DFT results

Task: estimate the RPA on r²SCAN's orbitals result for interstitially incorporated Na in amorphous La2O3 (defect charge +1, ensemble average over cells) (remark: not checked against measurements; a learned potential made the glass; a lower path may be missing; from 1 of 3 cells).
Answer: r2SCAN-referenced change in the barrier to diffuse 10 Å away from the lowest site 0.20 eV

Task: estimate the RPA on r²SCAN's orbitals result for an extra Na atom in amorphous SiOₓ with x = 1.5 (charge +1, mean over cells) (remark: not checked against measurements; the glass is a bond-switching model; from 1 of 2 cells).
Answer: r2SCAN-referenced change in the barrier to diffuse 10 Å away from the lowest site -0.03 eV

Task: estimate the RPA on r²SCAN's orbitals result for interstitially incorporated Al in amorphous CaMgSi2O6 (defect charge +3, ensemble average over cells) (remark: not checked against measurements; a learned potential made the glass; a lower path may be missing; from 1 of 2 cells).
Answer: r2SCAN-referenced change in the barrier to diffuse 10 Å away from the lowest site 0.03 eV

Task: estimate the RPA on r²SCAN's orbitals result for an extra Cu atom in amorphous SiOₓ with x = 1.75 (defect charge +1, ensemble average over cells) (remark: not checked against measurements; the glass is a bond-switching model; from 1 of 2 cells).
Answer: r2SCAN-referenced change in the barrier to diffuse 10 Å away from the lowest site 0.00 eV

Task: estimate the RPA on r²SCAN's orbitals result for an additional Cu atom dissolved in a-SiC:H (42% H) (defect charge +1, ensemble average over cells) (remark: not checked against measurements; the glass is a bond-switching model; from 1 of 3 cells).
Answer: r2SCAN-referenced change in the barrier to diffuse 10 Å away from the lowest site -0.10 eV

Q: What does RPA on r²SCAN's orbitals give for an extra K atom in amorphous sp²-bonded BN (charge +1, mean over cells) (remark: not checked against measurements; the glass is a bond-switching model; the guest binds to a flaw of the glass in some cells; may be too low, as a lower state was found; a saddle is unconfirmed; a lower path may be missing; from 1 of 3 cells)?
A: The r2SCAN-referenced change in the barrier to diffuse 10 Å away from the lowest site is -0.07 eV.

Task: estimate the RPA on r²SCAN's orbitals result for interstitially incorporated Li in amorphous AlN (defect charge +1, ensemble average over cells) (remark: not checked against measurements; a learned potential made the glass; from 1 of 3 cells).
Answer: r2SCAN-referenced change in the barrier to diffuse 10 Å away from the lowest site 0.01 eV

Q: What does RPA on r²SCAN's orbitals give for an extra Na atom in H-free amorphous silicon oxycarbide with 9% C (defect charge +1, ensemble average over cells) (remark: not checked against measurements; the glass is a bond-switching model; from 1 of 3 cells)?
A: The r2SCAN-referenced change in the barrier to diffuse 10 Å away from the lowest site is 0.01 eV.

Q: What does RPA on r²SCAN's orbitals give for an extra Li atom in borosilicate glass with four B to 15 Si (charge +1, mean over cells) (remark: not checked against measurements; the glass is a bond-switching model; from 1 of 2 cells)?
A: The r2SCAN-referenced change in the barrier to diffuse 10 Å away from the lowest site is 0.03 eV.

Q: What does RPA on r²SCAN's orbitals give for interstitially incorporated Al in amorphous WO3 (defect charge +3, ensemble average over cells) (remark: not checked against measurements; a learned potential made the glass; a lower path may be missing; from 1 of 2 cells)?
A: The r2SCAN-referenced change in the barrier to diffuse 10 Å away from the lowest site is -0.02 eV.

Q: What does RPA on r²SCAN's orbitals give for interstitially incorporated Al in amorphous SrTiO3 (defect charge +3, ensemble average over cells) (remark: not checked against measurements; a learned potential made the glass; a lower path may be missing; from 1 of 2 cells)?
A: The r2SCAN-referenced change in the barrier to diffuse 10 Å away from the lowest site is 0.00 eV.

Q: What does RPA on r²SCAN's orbitals give for interstitially incorporated Al in amorphous La2Si2O7 (defect charge +1, ensemble average over cells) (remark: not checked against measurements; a learned potential made the glass; a saddle is unconfirmed; a lower path may be missing; from 1 of 2 cells)?
A: The r2SCAN-referenced change in the barrier to diffuse 10 Å away from the lowest site is 0.26 eV.

Task: estimate the RPA on r²SCAN's orbitals result for one Cu interstitial in organosilicate glass (SiCOH) with one CH3 per Si (defect charge +1, ensemble average over cells) (remark: not checked against measurements; the glass is a bond-switching model; a saddle is unconfirmed; from 1 of 3 cells).
Answer: r2SCAN-referenced change in the barrier to diffuse 10 Å away from the lowest site 0.04 eV